## tungsten ditelluride, two-dimensional crystal, ε<sub>biax</sub> = +2% in plane
Stillinger-Weber (force field) results
lowest optical phonon at the zone centre (negative if imaginary): 111.3 cm⁻¹

## hexagonal InGaO<sub>3</sub> (P6<sub>3</sub>/mmc, no. 194), +1% strain applied along the [0001] axis
PBEsol results
remark: without LO-TO splitting
highest zone-center phonon frequency: 636 cm⁻¹

## Ba<sub>5</sub>Fe<sub>2</sub>RuO<sub>10</sub> (I4/mmm, no. 139)
PBE+U results
largest spin moment on one atom: 4.130 μB

## anatase hafnium oxide (I4<sub>1</sub>/amd, no. 141)
PBE results
density: 8.213 g/cm³
mean distance to the nearest neighbour: 2.067 Å
lattice constant a: 4.006 Å
lattice constant c: 10.61 Å
mean distance from the Hf site to its 6 nearest neighbours: 2.092 Å
measured: HfO2 (phase not stated): density = 10 g/cm³

## Rb<sub>2</sub>KGdCl<sub>6</sub> (Fm-3m, no. 225)
PBE+U results
lattice constant a: 11.33 Å

## EuMn<sub>2</sub>Fe<sub>2</sub>Ge<sub>2</sub> (Pmn2<sub>1</sub>, no. 31)
PBE+U results
net magnetic moment: 0.00 μB per atom

## TaNb<sub>2</sub>C<sub>3</sub> (P-3m1, no. 164)
revPBE results
density of states within about 0.2 eV of the Fermi level: 0.343 states/eV per atom

## TaNbSe<sub>5</sub> (Pmm2, no. 25)
PBEsol results
volume: 30.9 Å³ per atom

## SrHf3O6 (R32)
MACE-MPA-0 (machine-learned potential) results
lowest optical phonon at the zone centre (negative if imaginary): -227.3 cm⁻¹

## Ba4AlFeNb2O12 (Amm2), +3% uniaxial strain along [010]
r²SCAN results
net magnetic moment: 0.25 μB per atom

## CdZnSn<sub>2</sub>O<sub>6</sub> (R3, no. 146)
LDA results
elastic Debye temperature: 388.1 K

## Ca<sub>4</sub>SnPbO<sub>8</sub> (P2/m, no. 10), (100) biaxial strain, ε = -2%
PBE results
remark: doubtful
hole mass (harmonic mean over directions): 2.237 m_e